DFT results

amorphous HfO₂ surface with OH at an areal density of 6.7 nm⁻², surface Hf atom (bonded to 5 O, and to O and Cl of the adsorbate; 3.0 Å below the adsorbate-free surface's top heavy atom) beside reacted SOCl2 (split into ClO2S (with O from the slab, on Hf) and Cl (on Hf)), adsorption density 0.84 nm⁻² by PBEsol ΔSCF on r2SCAN+rVV10 geometries (remark: its lab check passed, but had no case like this; one small patch, and a learned potential made the glass; other products may be lower; less sure for a transition metal in a compound) → binding energy offset of the hafnium 4f7/2 photoemission peak from the substrate's own peak 0.51 eV